First-principles data

| Formula | Space group | Case | Functional | Remark | Result |
|---|---|---|---|---|---|
| orthorhombic Pt4Ni4Ru4Ti3Ta | Immm | - | r²SCAN | - | average DOS within approximately ±0.4 eV of the Fermi level 0.818 states/eV per atom; energy of mixing ΔE_mix (reference states: TaRuNiPt and TiRuNiPt, both in space group Pmmm) -3.594 meV atom⁻¹ |
| rhombohedral Al4CoIr2 | R-3m | Al_{i} (q = 0), supercell of 28 atoms | mBEEF | - | average DOS within approximately ±0.4 eV of the Fermi level 0.423 states/eV per atom |
| GeSSe | - | As_{Se} in a sheet, 12.5% As doping | GGA-PBEsol | - | average DOS within approximately ±0.4 eV of the Fermi level 0.214 states/eV per atom |
| tetragonal FeMnCr6 | P4/mmm | - | GGA-PBEsol | doubtful | average DOS within approximately ±0.4 eV of the Fermi level 1.161 states/eV per atom; near-E_F spin polarization 27.14 %; maximum spin magnetic moment on a single atom 1.291 Bohr magnetons |